When the gas-phase protolysis Nb(CH3O)Cl4 + CH3OH → Nb(CH3O)2Cl3 + HCl is calculated with PBE0-D3(BJ)//ωB97X-D3(BJ) (remark: the same calculation in ωB97M-V missed its lab check on transition metals' reaction enthalpies), the reaction enthalpy ΔHr (298 K) is -24.5 kJ/mol.